DFT results

| Formula | Space group | Case | Functional | Remark | Result |
|---|---|---|---|---|---|
| interstitial La in amorphous ZrSiO4 | - | lowest-energy site per supercell, averaged over supercells | DD-PBE0 on r2SCAN geometries | not checked against measurements; a learned potential made the glass; charge or spin leaves the guest in some cells | transition level above valence band (+3/+2) 4.80 eV |
| alpha-quartz silicon dioxide | - | N–F complex (N_O–F_i), total spin moment of 1 μB in the -1 charge state and 0 μB in the -2 charge state | r²SCAN | it has rearranged away from the named sites; the pair isn't bound at some charges; this method missed its lab check | transition level above valence band (-1/-2) 3.94 eV; transition level below conduction band (-1/-2) 2.67 eV |
| Si2N2O | Cmc21 | F on O's site next to P on Si's site, in its lowest form at each charge | DD-r2SCAN | not checked against measurements | transition level above valence band (0/-2) 6.25 eV; pressure coefficient of the transition level's height above the valence band (0/-2) 33 meV/GPa; pressure coefficient of the transition level's depth below the conduction band (0/-2) 30 meV/GPa |
| baddeleyite (zirconium oxide) | - | Cl–Ge complex (Cl_O–Ge_Zr), most stable geometry for each charge state | r²SCAN | not checked against measurements | transition level above valence band (+1/-1) 3.09 eV; pressure coefficient of the transition level's height above the valence band (+1/-1) 9 meV/GPa; pressure coefficient of the transition level's depth below the conduction band (+1/-1) -8 meV/GPa |
| Sb substitutional at the Se site of freestanding single-layer 1T-SnSe2 | - | - | dielectric-dependent range-separated hybrid r2SCAN | such values missed their lab check | transition level above valence band (+1/-1) 1.61 eV; transition level below conduction band (+1/-1) 0.75 eV; transition level relative to the vacuum level (+1/-1) -5.43 eV |
| tetragonal ordered Ga0.5Al0.5Sb | P-4m2 | W at the Al position (W_Al), atomically ordered alloy | HSE06 | spin-orbit coupling matters here, and is left out; less sure for a partly filled d or f shell; a charge may not be stable | transition level above valence band (0/-1) 1.04 eV; transition level below conduction band (0/-1) 0.06 eV |
| Ge4SeS3 | P-1 | interstitial C, an ordered alloy | r2SCAN+rVV10 with HSE06 band edges | a lower state may be missing; a charge may not be stable | transition level above valence band (-1/-2) 0.58 eV; transition level below conduction band (-1/-2) 1.04 eV |
| α-Al2O3 | R-3c | Bi on Al's site, net spin 1 μB at charge -1 and 0 μB at charge -2 | HISS | this method missed its lab check | transition level above valence band (-1/-2) 7.94 eV; transition level below conduction band (-1/-2) 1.51 eV |
| YAG (yttrium aluminum garnet) | - | Pd in an interstitial position (Pd_i) | DD-RSH-CAM | a lower state may be missing; less sure for a partly filled d or f shell; the host's gap may be too wide; this method missed its lab check | transition level above valence band (+3/+2) 1.86 eV; transition level below conduction band (+3/+2) 6.22 eV; transition level above valence band (+2/+1) 3.55 eV; transition level below conduction band (+2/+1) 4.53 eV; transition level above valence band (+1/0) 4.88 eV; transition level below conduction band (+1/0) 3.20 eV |
| cubic Y2O3 | Ia-3 | Sn on Y's site, on the Y site with 6 O neighbours at a mean 2.28 Å, net spin 1 μB at charge 0 and 0 μB at charge -1 | HISS | one charge is never the lowest (negative U); this method missed its lab check | transition level above valence band (0/-1) 4.19 eV; transition level below conduction band (0/-1) 2.23 eV |
| InAl3P4 | P-43m | Mg on Al's site, an ordered alloy | HSE06 + a hydrogenic model with r2SCAN's band mass | not converged with the cell's size; the host's gap may be too narrow; not checked against measurements | transition level above valence band (0/-1) 0.14 eV; transition level below conduction band (0/-1) 2.26 eV |
| aluminum nitride | - | Tc at the Al position (Tc_Al), M_tot = 4 μ_B at q = 0, M_tot = 5 μ_B at q = -1, metastable state at q = 0 | HSE06 | - | transition level above valence band (0/-1) 3.54 eV; transition level below conduction band (0/-1) 2.06 eV |
| tetragonal hafnium orthosilicate | I4_1/amd | Al at the Si position (Al_Si) | DD-RSH-CAM | the carriers may be the host's own; a charge may not be stable; this method missed its lab check | transition level above valence band (+1/0) 1.44 eV; transition level below conduction band (+1/0) 7.45 eV |
| ordered Hf0.5Zr0.5O2 | Pc | C–La complex (C_O–La_Hf), atomically ordered alloy, global-minimum geometry for each charge state q | r²SCAN | the pair may not be bound; its two charges lie on unlike sites or axes; not checked against measurements | transition level above valence band (-1/-3) 2.93 eV; pressure coefficient of the transition level's height above the valence band (-1/-3) 25 meV/GPa; pressure coefficient of the transition level's depth below the conduction band (-1/-3) -12 meV/GPa |
| tetragonal ordered In0.5Al0.5P | P-4m2 | Ta in an interstitial position (Ta_i) | r2SCAN with HSE06 band edges | a lower state may be missing; spin-orbit coupling matters here, and is left out; less sure for a partly filled d or f shell; a charge may not be stable | transition level above valence band (0/-1) 2.18 eV; transition level below conduction band (0/-1) 0.09 eV |
| indium(III) phosphide | - | In-on-P antisite (In_P), total spin moment of 2 μB in the 0 charge state and 1 μB in the -1 charge state | r²SCAN | this method missed its lab check | transition level above valence band (0/-1) 0.78 eV; transition level below conduction band (0/-1) 0.25 eV |
| monoclinic ordered Ga0.125Al0.875N | Cm | Pt in an interstitial position (Pt_i), atomically ordered alloy | HSE06 | a lower state may be missing; spin-orbit coupling matters here, and is left out; less sure for a partly filled d or f shell; a charge may not be stable; the host's gap may be too narrow; this method missed its lab check | transition level above valence band (+3/+2) 0.98 eV; transition level below conduction band (+3/+2) 4.25 eV; transition level above valence band (+2/+1) 1.03 eV; transition level below conduction band (+2/+1) 4.20 eV; transition level above valence band (-1/-2) 4.64 eV; transition level below conduction band (-1/-2) 0.59 eV |
| gallium(III) nitride | - | Fe–In complex (Fe_Ga–In_Ga), total spin moment of 4 μB in the +1 charge state and 5 μB in the 0 charge state | HISS | this method missed its lab check | transition level above valence band (+1/0) 0.02 eV; transition level below conduction band (+1/0) 4.04 eV |
| Fe substitutional at the Zr site of freestanding single-layer 1T-ZrS2 | - | - | r2SCAN+rVV10 | such values missed their lab check | transition level above valence band (+2/+1) -0.36 eV; transition level below conduction band (+2/+1) 1.90 eV; transition level relative to the vacuum level (+2/+1) -7.16 eV; transition level above valence band (-1/-2) 1.72 eV; transition level below conduction band (-1/-2) -0.19 eV; transition level relative to the vacuum level (-1/-2) -5.08 eV |
| rhombohedral LaAlO3 | R-3c | Sb on Al's site, in its lowest form at each charge | r²SCAN | not checked against measurements | transition level above valence band (+2/0) 3.65 eV |
| wurtzite ZnO | P63mc | N on O's site next to interstitial H, net spin 1 μB at charge +1 and 0 μB at charge 0, in a metastable form at charge +1 | DD-r2SCAN | - | transition level above valence band (+1/0) 0.81 eV; transition level below conduction band (+1/0) 2.54 eV |
| monoclinic HfO2 | P21/c | Al on Hf's site next to interstitial Cu, in its lowest form at each charge | DD-r2SCAN | not checked against measurements | transition level above valence band (+2/+1) 1.21 eV; pressure coefficient of the transition level's height above the valence band (+2/+1) -1 meV/GPa; pressure coefficient of the transition level's depth below the conduction band (+2/+1) 8 meV/GPa |
| interstitial Sn in amorphous ZrO2 | - | lowest-energy site per supercell, averaged over supercells | DD-PBE0 on r2SCAN geometries | not checked against measurements; a learned potential made the glass | transition level above valence band (+4/+2) 3.21 eV; transition level above valence band (+2/0) 4.31 eV |
| silicon | - | S–Sb complex (S_Si–Sb_Si), total spin moment of 0 μB in the +1 charge state and 1 μB in the 0 charge state | HSE06 | it has rearranged away from the named sites; depends on the cell's size | transition level above valence band (+1/0) 1.07 eV; transition level below conduction band (+1/0) 0.07 eV |